Calculated properties

- rhombohedral Sr5Mg (space group R32): PBEsol average volume per atom 46.4 Å³/atom
- LaCoC2 (space group Amm2), Ru substituting for Co, 1 in 8: PBEsol ΔE_sub 0.73 eV
- ScHfZn2 (space group Fm-3m): PBEsol average DOS within approximately ±0.2 eV of the Fermi level 0.907 states/eV per atom, average electron speed at the Fermi level 2.535 10⁵ m/s, modulus of rigidity (Hill average) 48.98 GPa, isotropic Young's modulus in the Voigt–Reuss–Hill (VRH) scheme 127.0 GPa, elastic stiffness coefficient c11 134.2 GPa, elastic stiffness coefficient c12 88.77 GPa
- tetragonal CaCu2Al2 (space group I4/mmm), neutral Cu vacancy (4-fold site), 30-atom simulation cell: vdW-DF2 average DOS within approximately ±0.4 eV of the Fermi level 0.481 states/eV per atom
- rhombohedral TiCu2Al4 (space group R3m), Sc atom occupying a Ti lattice site, 1 out of 4: HSE06 ΔE_sub 0.55 eV
- monoclinic In7P3AsSb3 (space group Cm): r²SCAN a 7.607 Å, cell parameter along the b axis 4.392 Å, c lattice constant 25.32 Å
- AgHg2InS4 (space group Cm), Cu substituting for Hg (site 1 of 2), 1 in 8: r²SCAN ΔE_sub 0.13 eV
- orthorhombic Ti2VMo5N4 (space group Pmm2), neutral N interstitial, 24-atom supercell, referenced to the pure elements: HSE06 (remark: doubtful: it includes the strain energy of another functional's geometry) defect formation energy -2.79 eV